Calculated properties

Formula  Method  Result
Pm-3m CsAu(110) on I-42d CuGaS2(110)  r2SCAN+rVV10 with HSE06 band edges  valence band offset ΔEv (positive if lower in CuGaS₂) -0.399 eV; conduction band offset ΔEc (positive if lower in CuGaS₂) -1.51 eV
orthorhombic Ag₂O₃(010) on tetragonal Cu₂ZnGeSe₄(103)  r2SCAN+rVV10  ideal work of separation (W_sep) 2.04 J m⁻²; shortest film–substrate distance 1.83 Å; interface dipole barrier 1.40 eV